DFT results

Task: estimate the ωB97M-V/SMD//B3LYP-D4 with no outer waters result for the monocation [Ag(C₃H₄N₂)(H₂O)₂]⁺ in water solution (T-shaped, singlet, ligand bound by 1 ring N, protonated at ring N; ligand, in any protonation state: imidazole).
Answer: ε_HOMO -9.284 eV, energy of the lowest unoccupied molecular orbital (which may be diffuse) 0.463 eV, gas-to-solution transfer energy (continuum solvent model) -252.7 kJ mol⁻¹ and dipole moment μ about the centre of mass 4.12 D